Relaxed structures from a DFT study of Se on Si's site next to a vacancy of Si in Si (Fd-3m)

They can include metastable forms and reference structures, such as a clean host or a free molecule. Learned potentials proposed many of the starting structures, and made any amorphous part.

A periodic cell (SeSi254), relaxed in HSE06:
255
Lattice="-10.8781 10.8781 10.8781 10.8781 -10.8781 10.8781 10.8781 10.8781 -10.8781" pbc="T T T"
Si 9.502 9.516 -9.487
Si 10.821 8.417 -7.868
Si 9.591 12.162 -6.883
Si 11.17 10.57 -6.042
Si 8.142 8.143 -5.437
Si 9.671 9.533 -4.311
Si 4.073 4.073 -4.072
Si 9.522 4.089 -4.078
Si 6.781 6.801 -4.076
Si 6.83 12.222 -4.1
Si 4.083 14.965 -4.061
Si 12.238 6.723 -4.027
Si 10.882 8.193 -2.782
Si 8.258 10.84 -2.836
Si 5.434 2.713 -2.707
Si 2.718 5.441 -2.717
Si 8.151 5.443 -2.726
Si 13.636 5.399 -2.697
Si 5.434 8.163 -2.719
Si 2.722 10.89 -2.716
Si 5.46 13.589 -2.731
Si 2.721 16.334 -2.688
Si 9.511 1.359 -1.358
Si 1.362 4.081 -1.354
Si 6.798 4.081 -1.36
Si 12.23 4.066 -1.353
Si 4.077 6.804 -1.358
Si 9.534 6.808 -1.398
Si 1.363 9.525 -1.359
Si 6.853 9.525 -1.426
Si 4.09 12.251 -1.361
Si 4.075 1.356 -1.336
Si 1.352 15.013 -1.299
Si -0.008 0.01 0.042
Si 10.874 -0.001 0
Si 2.717 2.721 0.01
Si 8.155 2.719 0
Si 13.598 2.714 0.005
Si 5.44 5.444 -0.001
Si 10.877 5.449 -0.013
Si 0.004 5.451 -0.004
Si 2.72 8.163 0.001
Si 8.173 8.165 -0.027
Si 0 10.882 0.001
Si 5.473 10.876 -0.038
Si 2.723 13.615 0.01
Si 5.359 -0.009 0.097
Si 0.009 16.403 0.102
Si 17.643 1.376 1.345
Si 6.811 6.806 1.344
Si 4.101 9.523 1.338
Si 9.522 9.523 1.345
Si 6.805 12.242 1.34
Si 14.95 -1.362 1.364
Si 1.368 1.374 1.391
Si 6.792 1.364 1.365
Si 12.233 1.358 1.364
Si 4.083 4.084 1.359
Si 9.517 4.087 1.353
Si 14.949 4.084 1.366
Si 1.362 6.805 1.365
Si 12.234 6.804 1.356
Si -1.359 9.523 1.364
Si 1.364 12.241 1.359
Si -1.364 14.965 1.366
Si 4.067 14.99 1.379
Si 3.909 -1.281 1.537
Si 1.284 17.855 1.543
Si 5.398 -2.674 2.739
Si 16.313 -2.722 2.72
Si 8.161 0.004 2.717
Si 13.596 0.003 2.724
Si 18.998 0.017 2.68
Si 5.456 2.738 2.719
Si 10.878 2.729 2.718
Si 16.306 2.727 2.724
Si -0.015 2.753 2.68
Si 2.722 5.442 2.72
Si 13.592 5.447 2.721
Si 8.167 5.452 2.717
Si -0.004 8.159 2.725
Si 5.448 8.161 2.71
Si 10.878 8.167 2.716
Si 2.728 10.875 2.708
Si 8.16 10.881 2.71
Si -0.005 13.596 2.717
Si 5.436 13.602 2.711
Si 2.675 16.36 2.741
Si 2.466 0.047 3.003
Si 6.807 -1.357 4.084
Si 12.235 -1.36 4.079
Si 17.677 -1.359 4.071
Si 4.069 1.395 4.051
Si 9.519 1.366 4.079
Si 14.953 1.366 4.088
Si -4.047 4.046 4.081
Si 1.358 4.077 4.07
Si 6.808 4.095 4.079
Si 12.236 4.086 4.085
Si -1.366 6.802 4.088
Si 4.084 6.803 4.075
Si 9.524 6.807 4.081
Si -4.086 9.52 4.085
Si 1.36 9.52 4.079
Si 6.805 9.518 4.075
Si -1.366 12.237 4.078
Si 4.086 12.232 4.072
Si 1.356 14.95 4.085
Si -1.4 17.688 4.058
Se 2.734 -2.735 5.444
Si 8.173 -2.719 5.434
Si 13.597 -2.718 5.437
Si 5.427 0.014 5.403
Si 10.883 0.015 5.444
Si 16.319 -0.002 5.433
Si -2.653 2.652 5.405
Si 2.733 2.729 5.437
Si 8.155 2.721 5.44
Si -5.42 5.419 5.444
Si 0.001 5.435 5.433
Si 5.444 5.446 5.441
Si 10.877 5.444 5.448
Si 2.718 8.158 5.437
Si 8.163 8.162 5.444
Si -5.444 10.878 5.448
Si -0.015 10.873 5.443
Si 5.443 10.874 5.438
Si -2.721 13.601 5.439
Si 2.718 13.584 5.434
Si -0.014 16.329 5.405
Si 5.483 -5.482 5.48
Si 13.597 2.732 5.451
Si -2.732 8.158 5.451
Si 1.342 1.198 6.561
Si 6.838 -4.091 6.804
Si 12.239 -4.078 6.797
Si 4.155 -1.36 6.85
Si 9.525 -1.352 6.796
Si 14.956 -1.353 6.797
Si 6.788 1.355 6.799
Si 12.236 1.383 6.819
Si -1.345 4.046 6.777
Si 4.075 4.092 6.799
Si 9.515 4.082 6.808
Si -4.087 6.794 6.817
Si 1.352 6.799 6.797
Si 6.804 6.803 6.806
Si 12.239 6.802 6.815
Si -6.802 9.517 6.815
Si -1.382 9.52 6.817
Si 4.078 9.517 6.797
Si 9.524 9.515 6.809
Si -4.082 12.241 6.808
Si 1.352 12.231 6.796
Si 6.809 12.225 6.801
Si 4.091 14.919 6.803
Si 0.038 2.615 8.038
Si 2.684 -0.006 8.095
Si -2.711 5.416 8.147
Si 10.882 -8.165 8.171
Si 8.179 -5.45 8.168
Si 5.479 -2.758 8.181
Si 10.883 -2.712 8.155
Si 8.162 0.006 8.154
Si 5.435 2.726 8.151
Si 10.882 2.755 8.193
Si 2.715 5.442 8.157
Si 8.165 5.444 8.172
Si -5.455 8.157 8.19
Si -0.012 8.155 8.162
Si 5.437 8.16 8.161
Si 10.883 8.163 8.181
Si -8.163 10.873 8.181
Si -2.753 10.874 8.19
Si 2.711 10.873 8.154
Si 8.165 10.874 8.171
Si -0.005 13.593 8.154
Si 5.45 13.577 8.168
Si 1.353 4.022 9.45
Si 9.521 -9.521 9.536
Si 6.8 -6.8 9.518
Si 4.086 -4.086 9.535
Si 9.528 -4.07 9.517
Si 1.362 -1.363 9.493
Si 6.812 -1.353 9.525
Si -1.343 1.342 9.46
Si 4.069 1.343 9.479
Si 9.519 1.367 9.521
Si -4.081 4.08 9.517
Si 6.796 4.08 9.518
Si -1.372 6.787 9.517
Si 4.073 6.799 9.519
Si 9.522 6.804 9.543
Si 1.353 9.514 9.518
Si 6.797 9.516 9.525
Si 4.069 12.228 9.516
Si -6.831 6.831 9.576
Si -9.53 9.53 9.554
Si -4.132 9.526 9.575
Si -2.706 2.705 10.843
Si 0.002 5.403 10.838
Si 8.153 -8.153 10.879
Si 5.445 -5.445 10.888
Si 2.715 -2.715 10.87
Si 8.164 -2.721 10.884
Si 0 -0.001 10.854
Si 5.429 0 10.864
Si 2.713 2.704 10.85
Si 8.159 2.724 10.879
Si -5.447 5.447 10.883
Si 5.434 5.438 10.877
Si -2.737 8.155 10.888
Si 2.714 8.157 10.879
Si 8.157 8.162 10.89
Si 5.425 10.874 10.874
Si -8.195 8.198 10.968
Si 9.503 -6.768 12.224
Si 6.794 -4.072 12.245
Si 4.074 -1.356 12.234
Si 1.355 1.356 12.223
Si 6.791 1.361 12.231
Si -1.364 4.072 12.218
Si 4.072 4.066 12.222
Si 1.355 6.775 12.215
Si 6.793 6.795 12.238
Si -1.363 9.513 12.237
Si -4.111 6.811 12.257
Si 8.152 -5.43 13.602
Si 5.431 -2.715 13.599
Si 2.712 0 13.594
Si 8.149 0 13.596
Si -0.003 2.718 13.588
Si 5.426 2.711 13.595
Si -2.724 5.442 13.589
Si 2.716 5.429 13.588
Si 8.14 5.423 13.598
Si 0.003 8.149 13.586
Si -4.06 4.06 14.948
Si 4.09 -4.09 14.963
Si 1.366 -1.366 14.96
Si -1.35 1.35 14.953
Si 4.072 1.354 14.959
Si 1.359 4.072 14.953
Si 6.783 4.071 14.958
Si -6.724 6.726 14.969
Si -1.354 6.792 14.95
Si 4.073 6.793 14.953
Si 2.727 -2.727 16.326
Si 0.006 -0.007 16.323
Si -2.707 2.706 16.321
Si 2.715 2.714 16.322
Si 0.004 5.434 16.316
Si 5.429 5.433 16.32
Si 1.362 1.353 17.688
Si -1.347 4.069 17.679

A periodic cell (SeSi254, net moment 2 μB), relaxed in HSE06:
255
Lattice="-10.8781 10.8781 10.8781 10.8781 -10.8781 10.8781 10.8781 10.8781 -10.8781" pbc="T T T"
Si 9.544 9.552 -9.516
Si 8.156 10.877 -8.157
Si 9.491 6.772 -6.765
Si 13.596 8.105 -5.385
Si 8.131 8.152 -5.432
Si 10.823 10.877 -5.385
Si 14.96 4.082 -4.084
Si 6.784 6.79 -4.07
Si 12.204 6.772 -4.052
Si 9.491 9.485 -4.052
Si 6.801 12.241 -4.084
Si 4.079 14.967 -4.072
Si 16.322 2.722 -2.719
Si 2.717 5.435 -2.715
Si 8.155 5.436 -2.716
Si 13.604 5.43 -2.711
Si 5.431 8.161 -2.717
Si 10.871 8.152 -2.693
Si 8.149 10.885 -2.711
Si 5.441 13.603 -2.719
Si 2.723 16.336 -2.705
Si 4.089 1.37 -1.358
Si 9.518 1.357 -1.359
Si 14.959 1.361 -1.362
Si 6.797 4.078 -1.358
Si 12.235 4.075 -1.355
Si 4.076 6.799 -1.359
Si 6.793 9.516 -1.355
Si 4.08 12.241 -1.362
Si 1.361 14.97 -1.353
Si 1.37 4.067 -1.347
Si 9.509 6.79 -1.345
Si 5.419 0.004 0.02
Si 10.877 -0.003 0.001
Si 16.32 0 -0.001
Si 2.723 2.7 0.02
Si 8.163 2.721 -0.001
Si 13.6 2.717 0.003
Si 0.005 5.429 0.003
Si 5.44 5.444 -0.001
Si 10.88 5.436 0.008
Si 2.716 8.158 0.001
Si 8.155 8.161 0.008
Si 5.436 10.881 0.003
Si 2.719 13.601 -0.001
Si 0.003 16.338 0.012
Si 0.081 0.035 0.052
Si 9.513 -1.358 1.362
Si 6.797 1.37 1.35
Si 12.236 1.359 1.361
Si 17.68 1.363 1.357
Si -1.33 4.051 1.371
Si 4.089 4.078 1.35
Si 9.518 4.079 1.363
Si 14.959 4.081 1.359
Si 1.361 6.794 1.362
Si 6.798 6.799 1.363
Si 12.24 6.8 1.363
Si 4.078 9.517 1.361
Si 9.519 9.521 1.363
Si 1.359 12.236 1.355
Si 6.8 12.241 1.359
Si -1.356 14.96 1.357
Si 4.082 14.961 1.357
Si 1.393 17.704 1.362
Si 3.982 -1.173 1.457
Si 1.545 1.263 1.457
Si 5.387 -2.638 2.685
Si 8.149 0.005 2.715
Si 13.597 0 2.72
Si 0.081 2.668 2.685
Si 5.419 2.7 2.716
Si 10.877 2.718 2.723
Si 16.32 2.72 2.72
Si -2.702 5.425 2.716
Si 2.724 5.43 2.715
Si 8.154 5.435 2.722
Si 13.6 5.439 2.722
Si -0.001 8.156 2.717
Si 5.437 8.158 2.723
Si 10.878 8.159 2.722
Si 2.719 10.878 2.72
Si 8.158 10.881 2.722
Si -0.001 13.594 2.716
Si 5.439 13.601 2.72
Si 2.718 16.315 2.721
Si -0.055 18.983 2.721
Si 3.982 1.263 3.893
Si -1.334 1.358 4.046
Si 9.515 -4.077 4.079
Si 14.954 -4.078 4.077
Si 6.785 -1.355 4.074
Si 12.235 -1.359 4.079
Si 17.669 -1.358 4.077
Se 1.375 -1.344 4.063
Si 9.513 1.358 4.078
Si 14.955 1.365 4.079
Si -4.068 4.073 4.078
Si 1.365 4.066 4.074
Si 6.786 4.067 4.069
Si 12.237 4.08 4.081
Si -1.358 6.796 4.079
Si 4.077 6.794 4.078
Si 9.516 6.797 4.08
Si -4.079 9.517 4.08
Si 1.36 9.516 4.079
Si 6.799 9.518 4.081
Si -1.359 12.235 4.077
Si 4.084 12.236 4.079
Si 1.361 14.95 4.077
Si 5.427 -5.419 5.436
Si 10.875 -5.438 5.44
Si 8.153 -2.711 5.43
Si 13.594 -2.719 5.439
Si 5.387 0.035 5.358
Si 10.875 0.003 5.44
Si 16.313 0.004 5.439
Si -2.7 2.708 5.436
Si 2.754 2.668 5.358
Si 8.148 2.717 5.434
Si 13.598 2.726 5.444
Si -5.431 5.435 5.442
Si 0.008 5.434 5.43
Si 5.436 5.429 5.434
Si 10.877 5.44 5.441
Si -2.719 8.156 5.44
Si 2.722 8.156 5.44
Si 8.159 8.158 5.442
Si -5.441 10.875 5.44
Si 0 10.875 5.439
Si 5.445 10.879 5.444
Si -2.723 13.59 5.437
Si 2.723 13.594 5.44
Si -0.007 16.291 5.446
Si 9.521 -6.801 6.805
Si 14.954 -6.799 6.799
Si 6.801 -4.074 6.793
Si 12.237 -4.081 6.801
Si 9.515 -1.36 6.797
Si 14.954 -1.357 6.798
Si 4.077 -1.326 6.772
Si 6.77 1.349 6.768
Si 1.393 1.358 6.772
Si 12.235 1.365 6.802
Si -1.355 4.082 6.793
Si 4.068 4.051 6.768
Si 9.512 4.077 6.796
Si -4.082 6.802 6.805
Si 1.359 6.796 6.797
Si 6.796 6.793 6.796
Si 12.237 6.801 6.802
Si -6.801 9.52 6.804
Si -1.362 9.518 6.801
Si 4.084 9.516 6.802
Si 9.52 9.518 6.802
Si -4.081 12.235 6.799
Si 1.362 12.235 6.798
Si 6.808 12.238 6.807
Si -1.369 14.943 6.808
Si 5.427 -2.716 8.139
Si 8.144 0.004 8.14
Si 0.003 2.708 8.139
Si 5.436 2.717 8.143
Si 2.723 5.425 8.14
Si 10.883 -8.161 8.169
Si 8.158 -5.438 8.157
Si 10.875 -2.72 8.158
Si 2.718 -0.001 8.161
Si 13.595 0.003 8.159
Si 10.875 2.728 8.163
Si -2.719 5.439 8.158
Si 8.159 5.44 8.159
Si -5.442 8.164 8.169
Si -0.001 8.156 8.158
Si 5.447 8.156 8.163
Si 10.887 8.168 8.164
Si -8.154 10.883 8.168
Si -2.724 10.876 8.163
Si 2.722 10.876 8.159
Si 8.176 10.882 8.173
Si -5.438 13.599 8.154
Si 0.002 13.59 8.161
Si 9.549 -9.529 9.547
Si 6.807 -6.801 9.521
Si 4.081 -4.075 9.516
Si 9.521 -4.085 9.521
Si 1.361 -1.358 9.526
Si 6.792 -1.358 9.506
Si 12.236 -1.36 9.518
Si -1.356 1.362 9.516
Si 4.082 1.363 9.515
Si 9.51 1.36 9.509
Si -4.082 4.088 9.521
Si 1.361 4.073 9.506
Si 6.796 4.077 9.51
Si -6.81 6.83 9.547
Si -1.366 6.802 9.521
Si 4.078 6.791 9.509
Si 9.523 6.804 9.516
Si -9.514 9.524 9.532
Si -4.092 9.529 9.531
Si 1.359 9.517 9.518
Si 6.811 9.52 9.525
Si 8.174 -8.161 10.881
Si 5.444 -5.439 10.876
Si 2.723 -2.72 10.882
Si 8.154 -2.722 10.87
Si -0.001 0.004 10.882
Si 5.439 0 10.875
Si 10.872 0 10.872
Si -2.72 2.725 10.876
Si 2.719 2.72 10.875
Si 8.158 2.722 10.873
Si -0.003 5.435 10.87
Si 5.441 5.439 10.873
Si -5.442 5.455 10.881
Si -8.124 8.24 10.93
Si -2.73 8.164 10.881
Si 2.719 8.153 10.872
Si 8.178 8.162 10.89
Si 6.808 -4.087 12.238
Si 4.084 -1.359 12.24
Si 9.515 -1.362 12.233
Si 1.36 1.365 12.24
Si 6.8 1.361 12.236
Si -1.368 4.089 12.238
Si 4.08 4.081 12.235
Si -4.109 6.83 12.249
Si 1.357 6.796 12.233
Si 6.801 6.803 12.235
Si 4.077 9.519 12.233
Si 5.445 -2.725 13.597
Si 2.719 0 13.598
Si 8.158 -0.002 13.595
Si -0.006 2.726 13.597
Si 5.436 2.717 13.595
Si 2.717 5.439 13.595
Si 8.149 5.43 13.591
Si -2.734 5.457 13.594
Si -0.003 8.158 13.595
Si 5.435 8.158 13.594
Si -6.802 6.826 14.924
Si 4.084 -4.082 14.96
Si 1.36 -1.359 14.96
Si -1.363 1.365 14.96
Si 4.078 1.359 14.959
Si -4.086 4.092 14.956
Si 1.358 4.08 14.958
Si 6.793 4.075 14.96
Si 2.722 -2.72 16.32
Si -0.001 0.003 16.32
Si -2.724 2.728 16.32
Si 2.716 2.718 16.318
Si 5.431 5.436 16.315
Si 1.361 1.358 17.682

A periodic cell (SeSi254, charge -1, net moment 1 μB), relaxed in r2SCAN:
255
Lattice="-10.8885 10.8885 10.8885 10.8885 -10.8885 10.8885 10.8885 10.8885 -10.8885" pbc="T T T"
Si 9.578 9.569 -9.522
Si 8.177 10.889 -8.164
Si 9.513 6.78 -6.779
Si 13.617 8.108 -5.407
Si 8.15 8.16 -5.442
Si 10.842 10.898 -5.396
Si 4.081 4.078 -4.074
Si 6.796 6.798 -4.078
Si 12.223 6.78 -4.068
Si 9.509 9.501 -4.064
Si 6.809 12.251 -4.091
Si 5.436 2.712 -2.709
Si 16.342 2.724 -2.72
Si 2.717 5.435 -2.709
Si 8.162 5.438 -2.718
Si 13.617 5.434 -2.718
Si 5.438 8.171 -2.724
Si 10.886 8.159 -2.704
Si 8.161 10.894 -2.717
Si 5.447 13.61 -2.727
Si 2.73 16.328 -2.727
Si 9.516 1.357 -1.356
Si 14.977 1.362 -1.36
Si 6.8 4.081 -1.357
Si 12.246 4.078 -1.358
Si 4.081 6.81 -1.364
Si 9.521 6.797 -1.352
Si 6.803 9.526 -1.359
Si 4.083 12.25 -1.366
Si 1.362 14.977 -1.362
Si 4.072 17.69 -1.357
Si 4.095 1.353 -1.328
Si 1.38 4.059 -1.33
Si 10.88 -0.001 0.006
Si 16.341 0.001 0.002
Si 8.149 2.711 0.008
Si 13.612 2.719 0.003
Si 0.005 5.436 0.003
Si 10.885 5.437 0.008
Si 5.447 5.459 -0.004
Si 2.717 8.169 -0.003
Si 8.168 8.171 0.006
Si 5.443 10.891 0
Si 2.721 13.611 -0.003
Si 0.008 16.348 0.01
Si 0.16 0.058 0.127
Si 2.727 2.691 0.055
Si 4.097 4.097 1.349
Si 1.411 17.716 1.346
Si 9.511 -1.361 1.363
Si 14.972 -1.36 1.359
Si 6.766 1.353 1.351
Si 12.244 1.361 1.363
Si 17.706 1.364 1.358
Si -1.337 4.068 1.378
Si 9.515 4.077 1.362
Si 14.975 4.087 1.358
Si 1.362 6.805 1.362
Si 6.808 6.81 1.363
Si 12.249 6.804 1.362
Si 4.084 9.527 1.359
Si 9.532 9.531 1.363
Si 1.357 12.246 1.352
Si 6.809 12.25 1.361
Si -1.356 14.971 1.354
Si 4.089 14.971 1.355
Si 3.92 -1.2 1.498
Si 1.644 1.279 1.61
Si 8.138 0.003 2.714
Si 13.608 -0.003 2.72
Si 0.08 2.7 2.69
Si 5.39 2.695 2.724
Si 10.88 2.721 2.726
Si 16.339 2.723 2.718
Si -2.71 5.441 2.716
Si 2.724 5.442 2.72
Si 8.154 5.437 2.727
Si 13.612 5.443 2.724
Si -0.002 8.169 2.716
Si 5.445 8.169 2.726
Si 10.889 8.165 2.726
Si 2.724 10.889 2.72
Si 8.17 10.891 2.726
Si -0.002 13.604 2.718
Si 5.446 13.612 2.723
Si 2.722 16.326 2.721
Si -0.036 18.996 2.713
Si 3.829 1.297 3.817
Se 1.396 -1.332 4.049
Si -1.329 1.374 4.049
Si 9.514 -4.079 4.083
Si 14.97 -4.084 4.083
Si 6.748 -1.356 4.052
Si 12.243 -1.363 4.082
Si 17.694 -1.358 4.078
Si 9.51 1.356 4.076
Si 14.971 1.361 4.074
Si -4.071 4.08 4.079
Si 1.352 4.097 4.094
Si 6.777 4.063 4.065
Si 12.245 4.084 4.084
Si -1.366 6.814 4.082
Si 4.082 6.805 4.082
Si 9.523 6.802 4.083
Si 1.363 9.528 4.08
Si 6.81 9.528 4.088
Si -1.363 12.246 4.082
Si 4.092 12.246 4.087
Si -4.086 14.967 4.086
Si 1.365 14.96 4.078
Si 5.313 0.065 5.286
Si 5.432 -5.427 5.434
Si 10.881 -5.441 5.447
Si 8.136 -2.7 5.419
Si 13.606 -2.724 5.444
Si 10.878 0.002 5.439
Si 16.332 0.002 5.439
Si -2.702 2.714 5.44
Si 2.756 2.711 5.378
Si 8.143 2.717 5.434
Si 13.61 2.718 5.437
Si -5.437 5.438 5.444
Si 5.442 5.438 5.441
Si 10.885 5.446 5.449
Si 0.001 5.462 5.442
Si -2.726 8.17 5.445
Si 2.728 8.169 5.446
Si 0.002 10.886 5.442
Si -2.729 13.6 5.446
Si 2.725 13.604 5.446
Si -0.005 16.302 5.449
Si 8.173 8.169 5.452
Si -5.451 10.887 5.451
Si 5.459 10.891 5.457
Si 6.735 1.339 6.733
Si 9.535 -6.811 6.819
Si 6.804 -4.077 6.793
Si 12.248 -4.088 6.811
Si 9.51 -1.362 6.793
Si 14.969 -1.358 6.8
Si 4.077 -1.318 6.755
Si 1.396 1.375 6.776
Si 12.243 1.363 6.801
Si -1.356 4.091 6.8
Si 4.068 4.076 6.79
Si 9.514 4.077 6.798
Si 14.97 4.076 6.797
Si -4.086 6.808 6.808
Si 1.361 6.815 6.81
Si 6.805 6.802 6.802
Si 12.249 6.807 6.815
Si -6.808 9.527 6.819
Si -1.362 9.531 6.806
Si 4.091 9.529 6.812
Si 9.538 9.527 6.819
Si -4.088 12.246 6.814
Si 1.362 12.246 6.807
Si 6.83 12.246 6.827
Si -1.37 14.956 6.814
Si 4.089 14.972 6.799
Si 5.426 -2.712 8.132
Si 8.128 0.009 8.124
Si 0.003 2.715 8.148
Si 5.44 2.721 8.141
Si 10.899 -8.172 8.19
Si 8.165 -5.441 8.162
Si 10.878 -2.72 8.158
Si 2.719 0.001 8.158
Si 13.606 0.002 8.162
Si 10.881 2.728 8.164
Si -2.721 5.444 8.165
Si 2.727 5.446 8.159
Si 8.17 5.448 8.167
Si -5.444 8.163 8.177
Si -0.002 8.171 8.17
Si 5.458 8.168 8.174
Si 10.911 8.186 8.191
Si -8.159 10.891 8.192
Si -2.729 10.879 8.171
Si 2.725 10.887 8.171
Si 8.209 10.897 8.204
Si -0.003 13.6 8.173
Si 6.82 -6.81 9.531
Si 4.086 -4.076 9.517
Si 9.53 -4.088 9.528
Si 1.366 -1.359 9.528
Si 6.794 -1.358 9.506
Si 12.243 -1.361 9.521
Si -1.354 1.362 9.524
Si 4.085 1.365 9.516
Si 9.506 1.358 9.503
Si -4.083 4.082 9.526
Si 1.365 4.081 9.517
Si 6.802 4.079 9.514
Si -1.366 6.808 9.53
Si 4.084 6.808 9.527
Si 9.539 6.811 9.527
Si -4.1 9.539 9.543
Si 1.358 9.531 9.533
Si 6.827 9.531 9.538
Si 9.601 -9.551 9.597
Si -9.499 9.528 9.576
Si 8.194 -8.169 10.893
Si 5.451 -5.442 10.882
Si 2.724 -2.724 10.888
Si 8.159 -2.722 10.874
Si 0.004 0.003 10.889
Si 5.442 0 10.88
Si 10.875 0.002 10.873
Si -2.718 2.722 10.885
Si 2.725 2.723 10.882
Si 8.164 2.723 10.879
Si -5.44 5.448 10.883
Si -0.001 5.44 10.881
Si 5.45 5.447 10.883
Si -8.08 8.213 10.926
Si -2.735 8.163 10.888
Si 2.722 8.167 10.889
Si 8.201 8.176 10.905
Si -5.495 10.83 10.935
Si 6.809 -4.084 12.248
Si 4.086 -1.361 12.248
Si 9.521 -1.36 12.24
Si 1.368 1.362 12.25
Si 6.804 1.362 12.244
Si 4.086 4.087 12.246
Si 1.357 6.805 12.247
Si 6.816 6.812 12.246
Si -1.357 4.08 12.251
Si -4.097 6.811 12.261
Si -5.499 8.226 13.52
Si 5.445 -2.724 13.61
Si 2.724 -0.002 13.612
Si 8.162 -0.001 13.607
Si 0.004 2.721 13.611
Si 5.441 2.72 13.608
Si -2.724 5.445 13.602
Si 2.719 5.444 13.609
Si 8.162 5.435 13.603
Si -0.01 8.166 13.608
Si 5.445 8.165 13.608
Si -6.794 6.83 14.92
Si 4.086 -4.085 14.974
Si 1.362 -1.362 14.977
Si 6.8 -1.358 14.974
Si -1.358 1.364 14.977
Si 4.081 1.362 14.976
Si -4.084 4.09 14.971
Si 1.359 4.085 14.975
Si 2.725 -2.723 16.34
Si 0.004 0.003 16.342
Si -2.721 2.728 16.34
Si 2.717 2.722 16.339
Si 5.437 5.438 16.335
Si 1.368 1.357 17.709
